{"formula": "monoclinic Zr(Se2O5)(SeO4)", "sg": "No. 9", "xc": "hybrid DFT (HSE06)", "calculated band-gap energy [eV]": 4.92}
{"formula": "cubic Y12Co6Au", "sg": "No. 204", "xc": "r²SCAN + SOC", "orbital moment of Y for a-axis magnetisation [Bohr magnetons]": -0.003, "orbital moment of Co for a-axis magnetisation [Bohr magnetons]": 0.042, "orbital moment of Au for a-axis magnetisation [Bohr magnetons]": -0.004}
{"formula": "rhombohedral Mo3Se4", "sg": "No. 148", "xc": "DFT (r2SCAN)", "worst-axis resistivity scaling figure of merit ρ_0 × λ [×10⁻¹⁶ Ω m²]": 133}
{"formula": "monoclinic NaCo(SO4)2", "sg": "No. 12", "xc": "hybrid DFT (HSE06)", "calculated band-gap energy [eV]": 2.24}